Formula & Space group & System & Functional & Remark & Result & observed \\
\hline
Pb$_{3}$TeO$_{4}$I$_{2}$ & Amm2, #38 & - & r2SCAN+rVV10 & - & volume 22.1 Å^3/atom & - \\
TaCrN (tantalum chromium nitride) & P31m, #157 & (10$\bar{1}$0) face, film thickness 13.1 Å & HISS & - & calculated E$_{gap}$ 0.00 eV & - \\
Ta-Ir compound TaIr & Pmma, #51 & titanium-on-iridium substitution (site 1 of 2), 1 out of 12 & DFT (PBEsol) & - & substitution energy 1.36 eV & - \\
InAlN2 & Cm & - & r2SCAN meta-GGA & - & lattice parameter along the a axis 10.74 angstrom; cell parameter along the b axis 6.634 angstrom; lattice parameter c 7.861 angstrom & - \\
Ag$_{3}$NbSe$_{2}$Te$_{2}$ & Cmm2, #35 & neutral silver-on-niobium antisite, supercell size: 32 atoms & r2SCAN+D3(BJ) & doubtful: the moment doesn't fit the electron count, so bands are partly filled on this k-mesh & total spin magnetic moment of the cell 2.441 μ_B; maximum site-projected spin moment 0.308 μ_B & - \\
ordered HgS$_{0.25}$Se$_{0.25}$Te$_{0.5}$ & I$\bar{4}$2m, #121 & neutral missing Hg atom, 32-atom simulation cell & r2SCAN meta-GGA & - & calculated gap between the highest occupied and lowest unoccupied levels 0.000 eV & - \\
La5IrGa2 & Pbam & - & SevenNet-0 (machine-learned potential) & - & Hill shear modulus 7.51 GPa; Young's modulus (Voigt–Reuss–Hill average) 21.11 GPa; Poisson's ratio (Voigt–Reuss–Hill average) 0.405; v$_{L}$ (polycrystal) 2.573 km/s; polycrystalline shear wave velocity 1.026 km/s; Debye temperature from elastic constants 111.6 K & - \\
VNb$_{4}$O$_{12}$ (vanadium niobium oxide) & P1, #1 & - & PBE0-1/3 & - & calculated largest eigenvalue gap in the neighborhood of the Fermi level 5.003 eV; calculated gap between the highest occupied and lowest unoccupied levels 5.003 eV; maximum site-projected spin moment 0.821 μ_B & - \\
SnWMoSe5S & Cm & - & SOGGA & doubtful: it includes the strain energy of another functional's geometry & formation energy referenced to the Cm phases of SnWMoS$_{6}$ and SnWMoSe$_{6}$ -8.875 meV/atom & - \\
cubic CaAuBi & - & (110) face, film thickness 19.4 Å & r2SCAN-L & - & N(E) within ~0.2 eV of E$_{F}$ 0.153 states/eV per atom & - \\
graphite (C) & P6$_{3}$/mmc, #194 & zinc substitutional (site 1 of 2), 1 out of 48 & r2SCAN+rVV10 & doubtful: the cell's symmetry or starting geometry may have kept it from a lower structure & substitution energy 9.86 eV & - \\
Y2OsNiSi2Ge2 & Pm & - & r2SCAN meta-GGA & - & volume 17.8 Å^3/atom & - \\
Nb-Pt-Al compound NbPt$_{12}$Al$_{3}$ & P4/mmm, #123 & neutral platinum-on-aluminum antisite (site 2 of 2), supercell size: 32 atoms & v2-sregTM & - & N(E) within ~0.4 eV of E$_{F}$ 0.605 states/eV per atom & - \\
Co2Ni3Al5 & P4/mmm & neutral Co vacancy, 40-atom cell & DFT (PBEsol) & - & N(E) within ~0.4 eV of E$_{F}$ 0.511 states/eV per atom; spin polarization near the Fermi level 0.28 %; total spin magnetic moment of the cell 0.222 μ_B; maximum site-projected spin moment 0.097 μ_B & - \\
Zr-Ru-Co-Ga compound ZrRuCoGa & F$\bar{4}$3m, #216 & - & DFT (PBEsol) & - & bulk modulus B 200 GPa & - \\
W$_{3}$SeO$_{12}$ & C2, #5 & - & r2SCAN meta-GGA & - & average electron effective mass 0.70 mₑ & - \\
LiNbO3-type NiTiO$_{3}$ & - & arsenic-on-oxygen substitution, 1 out of 24 & DFT (PBEsol) & not the ground state & substitution energy 5.91 eV & - \\
Sc5Ru4Ga & P4/mmm & - & r2SCAN meta-GGA & - & formation enthalpy -0.65 eV atom⁻¹ & - \\
Au-In-Sn compound Au$_{4}$In$_{5}$Sn$_{3}$ & I$\bar{4}$2m, #121 & - & HSE12s & - & calculated E$_{gap}$ 0.00 eV & - \\
NiPtBi$_{2}$O$_{8}$ (nickel platinum bismuth oxide) & P2/m, #10 & neutral missing oxygen atom (next to 2 Bi and 1 Pt), supercell size: 24 atoms & HSE06 hybrid DFT & - & N(E) within ~0.4 eV of E$_{F}$ 0.089 states/eV per atom; spin polarization near the Fermi level 9.01 %; total spin magnetic moment of the cell 3.533 μ_B; maximum site-projected spin moment 1.720 μ_B & - \\
ordered GaP$_{0.75}$As$_{0.25}$ & R3m, #160 & neutral phosphorus-on-arsenic antisite (site 1 of 2), supercell size: 48 atoms & r2SCAN meta-GGA & - & calculated largest eigenvalue gap in the neighborhood of the Fermi level 1.665 eV; calculated gap between the highest occupied and lowest unoccupied levels 1.665 eV & GaP0.75As0.25 (alloy, F-43m): band gap 2.12 eV (300 K, indirect, single-crystal epitaxial film, optical measurement) \\
BeZnS$_{2}$ (beryllium zinc sulfide) & - & (010) thin film, ~12 Å thick ({10-10} of the parent hexagonal lattice), outermost S replaced by Se & HSEsol & - & CBM depth below vacuum 2.63 eV & - \\
In7GaSe8 & - & neutral Ga-on-Se antisite (site 3 of 4) in a sheet, 32-atom cell & HSE06 hybrid DFT & doubtful & work function Φ 5.39 eV & - \\
SnGeBi$_{4}$Te$_{8}$ & P2/m, #10 & 2D slab, 2-layer-thick film & rVV10 & - & CBM depth below vacuum 4.55 eV & - \\
Be$_{2}$H$_{3}$BO$_{5}$ & P1, #1 & 2D slab, 3-layer-thick film & r2SCAN+D3(BJ) & - & cleavage energy E$_{cl}$ 3.23 J/m^2 & - \\
NbMoWCrN$_{2}$ & P4mm, #99 & - & DFT-LDA & - & N(E) within ~0.4 eV of E$_{F}$ 0.559 states/eV per atom; spin polarization near the Fermi level 23.19 %; maximum site-projected spin moment 1.589 μ_B & - \\
BaSrZrTiO$_{6}$ & F$\bar{4}$3m, #216 & - & DFT (PBEsol) & - & bulk modulus B 173 GPa & - \\
HfZrTi$_{3}$N$_{5}$ (hafnium zirconium titanium nitride) & R3m, #160 & - & MS-PBEl & doubtful: it includes the strain energy of another functional's geometry & formation enthalpy -1.65 eV atom⁻¹ & - \\
HfCo3Al2 & P-3m1 & neutral Hf vacancy, 36-atom cell, from the pure elements & BEEF-vdW & doubtful: it includes the strain energy of another functional's geometry & ΔE$_{f}$ 3.23 eV & - \\
K$_{2}$CoF$_{6}$ (potassium cobalt fluoride) & Fm$\bar{3}$m, #225 & - & r2SCAN meta-GGA & doubtful & calculated E$_{gap}$ 0.86 eV & - \\
PbSn$_{5}$Se$_{6}$ (lead tin selenide) & C2/m, #12 & neutral interstitial argon, 36-atom simulation cell, with respect to the elemental phases & r2SCAN meta-GGA & doubtful: the cells may differ in a second way, such as a distortion that only some of them made, so their differences needn't come from the stated change & ΔE$_{f}$ 2.58 eV & - \\
Ga$_{4}$BP$_{5}$ & R3m, #160 & (11$\bar{2}$0) face, film thickness 5.6 Å & rMS-RPBEl & - & CBM depth below vacuum 4.61 eV & - \\